DFT results

When Ag3AsS4 (space group Pmn21) (at 2 GPa) is calculated with r2SCAN meta-GGA, the electron effective mass m* is 0.22 mₑ. We ran r2SCAN meta-GGA on Co5Al4 (space group I4/mmm) (-4.5% biaxial strain in the (001) plane, other dimensions held) and found that its mean density of states in a window of roughly ±0.2 eV centred on E_F is 0.734 states/eV per atom, its spin polarization P close to the Fermi level is -46.04 % and its largest local spin magnetic moment μ_spin is 1.068 μ_B.